DFT results

When a Mg<sub>Pt</sub> center in PtTe (R-3m, rhombohedral) (dopant: Mg, 3.85%) is calculated with LDA (remark: doubtful: the k-mesh, or the interpolation on it, may be too coarse), the DOS within ~0.4 eV of E<sub>F</sub> is 0.468 states/eV per atom. When AuPd<sub>2</sub>Si<sub>4</sub> (R-3m, rhombohedral) is calculated with GGA-PBEsol, the E<sub>f</sub> is -0.27 eV/atom. When a Mo<sub>Co</sub> center in AlCo<sub>2</sub>Si<sub>2</sub> (P-3m1, trigonal) (dopant: Mo, 16.7%) is calculated with r2SCAN+SOC, the DOS within ~0.4 eV of E<sub>F</sub> is 0.488 states/eV per atom. We ran r²SCAN on a neutral Pt<sub>Cu</sub> center (site 1 of 3) in Cu<sub>5</sub>Pt<sub>3</sub> (R-3m, rhombohedral) (32-atom supercell) and found that its DOS within ~0.4 eV of E<sub>F</sub> is 0.503 states/eV per atom. We ran r²SCAN on a Cr<sub>Mg</sub> center in cubic Mg<sub>3</sub>N<sub>2</sub> (1/24 substitution) and found that its substitutional energy is 1.73 eV. When a neutral Li<sub>i</sub> center in KFrCl<sub>2</sub> (R-3m, rhombohedral) (28-atom supercell, referenced to the pure elements) is calculated with SCAN (remark: doubtful: it includes the strain energy of another functional's geometry), the formation energy is 1.47 eV. We ran r2SCAN+SOC on a Ga<sub>B</sub> center in Pt<sub>6</sub>YB<sub>2</sub> (P-31m, trigonal) (1/6 substitution) and found that its substitutional energy is 1.55 eV. We ran PET-OMat-S (machine-learned potential) on a (100) slab of ZnPd<sub>6</sub>Si (I4/mmm, tetragonal) (10.1 Å thin film) and found that its surface energy σ is 1.22 J m⁻². When Ru<sub>17</sub>Zr (C2/m, monoclinic) (middle one of the dopant pairs) is calculated with GGA-PBEsol (remark: doubtful), the energy of the pair relative to the two isolated defects is -0.166 eV. When TaIrCu4 (F-43m) is calculated with GGA-PBEsol, the DOS within ~0.4 eV of E<sub>F</sub> is 0.358 states/eV per atom. When Al<sub>3</sub>PtIr<sub>14</sub> (Cmmm, orthorhombic) (middle one of the dopant pairs) is calculated with HISS (remark: doubtful: it includes the strain energy of another functional's geometry), the energy of the pair relative to the two isolated defects is -0.059 eV. When Mo<sub>5</sub>Nb<sub>4</sub> (I4/mmm, tetragonal) is calculated with GGA-PBEsol, the DOS within ~0.4 eV of E<sub>F</sub> is 0.591 states/eV per atom. We ran r²SCAN on a Sb<sub>Te</sub> center (site 4 of 4) in ordered Cd<sub>0.375</sub>Zn<sub>0.625</sub>S<sub>0.5</sub>Te<sub>0.5</sub> (P3m1, trigonal) (1/12 substitution) (remark: doubtful: the moment doesn't fit the electron count, so bands are partly filled on this k-mesh) and found that its theoretical highest occupied to lowest unoccupied eigenvalue gap is 0.000 eV. We ran GGA-PBEsol on a neutral v<sub>Y</sub> center (next to 3 Si and 3 Te) in Y<sub>8</sub>Si<sub>3</sub>Te<sub>4</sub>Se (R-3m, rhombohedral) (32-atom supercell) and found that its DOS within ~0.4 eV of E<sub>F</sub> is 0.329 states/eV per atom. When a two-dimensional (2D) nanosheet of Pt<sub>3</sub>Hf<sub>2</sub>S<sub>7</sub>Se<sub>3</sub> (Cm, monoclinic) (2-layer stack) is calculated with optB88-vdW (remark: doubtful), the ionization energy is 5.55 eV. When a neutral v<sub>Bi</sub> center in Sc<sub>4</sub>GaC<sub>2</sub>Bi (P-6m2, hexagonal) (32-atom supercell) is calculated with HSE12s, the DOS within ~0.4 eV of E<sub>F</sub> is 0.272 states/eV per atom. We ran HSE on a neutral v<sub>Zr</sub> center (site 2 of 2) in SnZr<sub>6</sub>Mg (P-6m2, hexagonal) (24-atom supercell) and found that its DOS within ~0.4 eV of E<sub>F</sub> is 0.679 states/eV per atom. We ran MACE-MPA-0+D3(BJ) (machine-learned potential) on a neutral v<sub>Sr</sub> center in SrAsH (R3m, rhombohedral) (36-atom supercell, referenced to the pure elements) and found that its formation energy is 4.05 eV. When the (10-10) surface of Sc2Zr3N4 (P-3m1) (11.1 Å film) is calculated with MACE-MPA-0 (machine-learned potential), the surface energy σ is 2.24 J m⁻². When a (110) slab of InFeHf<sub>2</sub> (P4/mmm, tetragonal) (8.6 Å thin film) is calculated with GGA-PBEsol, the surface energy σ is 1.57 J m⁻². When Pd<sub>3</sub>ScCa<sub>2</sub>As<sub>4</sub> (P-4m2, tetragonal) is calculated with HISS, the DOS within ~0.4 eV of E<sub>F</sub> is 0.309 states/eV per atom. We ran SevenNet-0 (machine-learned potential) on ordered CdSnP<sub>0.5</sub>As<sub>1.5</sub> (C2, monoclinic) and found that its E<sub>f</sub> is -0.14 eV/atom. When a Hg<sub>Ag</sub> center (site 3 of 4) in Ag<sub>2</sub>F<sub>5</sub> (P-1, triclinic) (1/8 substitution) is calculated with HSE, the DOS within ~0.4 eV of E<sub>F</sub> is 0.100 states/eV per atom. When AuPd<sub>8</sub> (C2/m, monoclinic) is calculated with MS-B86bl, the DOS within ~0.4 eV of E<sub>F</sub> is 1.637 states/eV per atom. We ran GGA-PBEsol on a neutral Pt<sub>Au</sub> center in Au<sub>2</sub>Pd<sub>3</sub>Pt (P4/mmm, tetragonal) (24-atom supercell, referenced to the pure elements) and found that its formation energy is 0.20 eV. We ran AM05 on an Ag<sub>Pd</sub> center in CuPdHf (P4/nmm, tetragonal) (1/8 substitution) and found that its DOS within ~0.4 eV of E<sub>F</sub> is 0.340 states/eV per atom. When a neutral v<sub>O</sub> center (site 1 of 3) in double perovskite NbAlCa<sub>2</sub>O<sub>6</sub> (40-atom supercell, referenced to the pure elements) is calculated with r2SCAN+rVV10 (remark: doubtful: it includes the strain energy of another functional's geometry), the formation energy is 7.07 eV. We ran GGA-PBEsol on Al<sub>2</sub>GaAs<sub>3</sub> (P6<sub>3</sub>mc, hexagonal) and found that its atomic volume is 22.8 Å^3/atom. When a neutral Ga<sub>In</sub> center (site 3 of 3) in ordered In<sub>0.375</sub>Ga<sub>0.25</sub>Al<sub>0.375</sub>As (Cm, monoclinic) (48-atom supercell, referenced to the pure elements) is calculated with SCAN+rVV10 (remark: doubtful: it includes the strain energy of another functional's geometry), the formation energy is -0.21 eV. When a (001) slab of In<sub>2</sub>PdLa (Cmcm, orthorhombic) (11.2 Å thin film) is calculated with GGA-PBEsol, the work function is 3.90 eV. When a neutral v<sub>Se</sub> center (next to 3 Cr and 1 Zn) in GaCr<sub>3</sub>Zn<sub>2</sub>Se<sub>8</sub> (R-3m, rhombohedral) (28-atom supercell) is calculated with LDA (remark: not the ground state; doubtful: the moment doesn't fit the electron count, so bands are partly filled on this k-mesh), the cell spin magnetic moment is 19.21 Bohr magnetons and the maximum local spin moment is 3.648 Bohr magnetons. We ran PET-MAD-S 1.6 (machine-learned potential) on a (010) slab of AlInBSb<sub>3</sub> (Imm2, orthorhombic) (6.2 Å thin film) and found that its surface energy σ is 0.60 J m⁻².